First-principles data

crystal	symmetry	system	functional	result
Ti2P2As3I3	Cm, #8	-	PBE+D3(BJ)	lattice parameter along the a axis 6.900 Å; unit cell dimension b 11.10 Å; c-axis lattice parameter 6.644 Å; calculated density 5.215 g/cm^3; mean NN distance 2.443 Å; β angle of the conventional unit cell 107.3 deg
LiVS2	C2/m, #12	-	DFT (PBEsol)	lattice parameter along the a axis 5.807 Å; unit cell dimension b 3.340 Å; c-axis lattice parameter 6.389 Å; calculated density 3.433 g/cm^3; mean NN distance 2.423 Å; β angle of the conventional unit cell 107.8 deg
AgCuAl2	Cm	-	DFT (PBE)	lattice parameter along the a axis 9.101 Å; unit cell dimension b 2.983 Å; c-axis lattice parameter 4.604 Å; calculated density 6.085 g/cm^3; mean NN distance 2.663 Å; β angle of the conventional unit cell 100.2 deg
In2Al5	C2/m, #12	biaxially strained by +0.5% in the (100) plane	DFT-LDA	lattice parameter along the a axis 8.899 Å; unit cell dimension b 2.980 Å; c-axis lattice parameter 10.01 Å; calculated density 4.577 g/cm^3; mean NN distance 2.772 Å; shortest Al–X distance (X in the first shell) 2.711 Å